With r²SCAN, we obtain for C32FeHf25Zr6 (space group No. 221) a heat of formation of -1.0 eV per atom.

Calculations on P4Ru3Y (space group No. 58) with r2SCAN+rVV10 yield a heat of formation of -0.6 eV per atom.

Calculations on H2Mo3N (space group No. 187) with r²SCAN yield a heat of formation of -0.3 eV per atom.

With r2SCAN+rVV10, we obtain for BiSb2Se5 (space group No. 194) a heat of formation of -0.2 eV per atom.

Calculations on YCuAlP (space group P4/nmm) with r2SCAN+rVV10 yield a heat of formation of -1.0 eV per atom.

With PBEsol, we obtain for Fe4IrSn3Ta2Ti (space group No. 119) a heat of formation of -0.2 eV per atom.

Calculations on SeTeZn2 (space group No. 115) with r2SCAN+rVV10 yield a heat of formation of -0.7 eV per atom.

With HSE06, we obtain for Al2La2MnO9Sr (space group No. 129) a heat of formation of -3.1 eV per atom.